DFT results

Cd5In2S8 (space group I-4m2) | HSE06 | calculated E_g 2.16 eV